Computed values

Within r2SCAN+rVV10, a (211) slab of cubic Pt3S4Th (Pm-3n) is found to have a vacuum work function of 4.6 eV.

Within HSE06, monoclinic Ba3I2Te4 (C2/c) is found to have a calculated lowest direct bandgap of 1.85 eV.

Within VASP (PBE), −2% strained Si(111) with a mixed 2:1 CH3/Br termination is found to have a surface grafting energy of 0.0518 eV per site and an electron affinity energy of 4.02 eV.

Within r2SCAN+rVV10, averaged at 300 K, orthorhombic bismuth trichloride (BiCl3) (Cmcm) is found to have a ⟨mh*⟩ of 1.79 m0.